According to PBEsol+D3(BJ), a neutral Ga vacancy in InGaSSe (P-6m2) (32-atom cell) (remark: doubtful) has a net spin magnetization integrated over the cell of 0.329 μB and a maximum spin magnetic moment on a single atom of 0.036 μB.
According to DFT-r2SCAN, Sb substituting for Cd (site 6 of 6) in Cd3SSe2 (P3m1) (1 in 18) (remark: doubtful: the moment doesn't fit the electron count, so bands are partly filled on this k-mesh) has a net spin magnetization integrated over the cell of 0.778 μB and a maximum spin magnetic moment on a single atom of 0.184 μB.
According to DFT-r2SCAN, F substituting for O (4-fold site) in HfTiZr2O8 (Fmm2) (1 in 16) has a net spin magnetization integrated over the cell of 1 μB.
According to DFT-PBE, Zr substituting for W in D019 Co3W (P6_3/mmc) (1 in 6) has a net spin magnetization integrated over the cell of 6.497 μB and a maximum spin magnetic moment on a single atom of 0.480 μB.
According to DFT-PBEsol, a neutral Rb monovacancy (3-fold site) in Rb2S (dirubidium sulfide) (Pnma) (24-atom cell) has a net spin magnetization integrated over the cell of 0.931 μB and a maximum spin magnetic moment on a single atom of 0.077 μB.
At the DFT-PBE level, C substituting for N (next to 1 Al and 3 Ga) in GaAlN2 (P3m1) (1 in 18) (remark: doubtful: the moment doesn't fit the electron count, so bands are partly filled on this k-mesh) shows a net spin magnetization integrated over the cell of 0.783 μB and a maximum spin magnetic moment on a single atom of 0.113 μB.
According to r2SCAN+rVV10, a neutral Bi monovacancy in BiSbO4 (bismuth antimonate) (Cmmm) (24-atom cell) (remark: doubtful: the moment doesn't fit the electron count, so bands are partly filled on this k-mesh) has a net spin magnetization integrated over the cell of 0.570 μB and a maximum spin magnetic moment on a single atom of 0.064 μB.
At the AM05 level, Nb substituting for Zr (site 2 of 2) in O8SiZr3 (Cmmm) (1 in 6) shows a net spin magnetization integrated over the cell of 1 μB and a maximum spin magnetic moment on a single atom of 0.387 μB.
At the DFT-PBEsol level, neutral Se on the Mn site in MnSe (manganese monoselenide) (C2/m) (under +2% of biaxial strain in the (11-20) plane, 36-atom cell) (remark: doubtful) shows a net spin magnetization integrated over the cell of 3 μB.
At the TPSS level, a neutral Cl vacancy in vacancy-ordered double perovskite Rb2TeCl6 (Fm-3m) (36-atom cell) shows a net spin magnetization integrated over the cell of 1 μB and a maximum spin magnetic moment on a single atom of 0.354 μB.
According to DFT-HSE06, C substituting for N (site 2 of 4) in AlN3Sc2 (P2/m) (16.7% C) (remark: doubtful) has a net spin magnetization integrated over the cell of 0.129 μB and a maximum spin magnetic moment on a single atom of 0.045 μB.
At the LAK level, Sb substituting for Ge (site 1 of 2) in Ge2HfO8Zr (I-4m2) (1 in 6) (remark: doubtful) shows a net spin magnetization integrated over the cell of 1 μB.
According to LDA+U, Ti substituting for Nb in ferroelectric lithium metaniobate (1 in 8) has a net spin magnetization integrated over the cell of 0.998 μB and a maximum spin magnetic moment on a single atom of 0.136 μB.
At the DFT-r2SCAN level, neutral As on the In site in AsIn4Sb3 (P-43m) (32-atom cell) (remark: doubtful) shows a net spin magnetization integrated over the cell of 0.000 μB.
At the PBE+D3(BJ) level, a neutral In monovacancy (site 3 of 3) in GaIn3Se4 (P3m1) (32-atom cell) (remark: doubtful: the moment doesn't fit the electron count, so bands are partly filled on this k-mesh) shows a net spin magnetization integrated over the cell of 0.555 μB and a maximum spin magnetic moment on a single atom of 0.027 μB.
According to DFT-r2SCAN, V substituting for Hf (4-fold site) in Hf2IrAgSn2 (R3m) (1 in 8) (remark: doubtful) has a net spin magnetization integrated over the cell of 1 μB and a maximum spin magnetic moment on a single atom of 1.877 μB.